When a P-for-N substitution complexed with a Be interstitial (P_{N}–Beᵢ) in wurtzite gallium nitride (q = +2, point group Cs) is calculated with RPBE at r2SCAN's lattice, the ⟨d(Be–N)⟩ over 3 N neighbors of the defect Be is 1.713 Å.